{"formula": "Pd12P2H5", "sg": "P4mm", "xc": "DFT-r2SCAN", "net magnetization [μB per atom]": 0.00}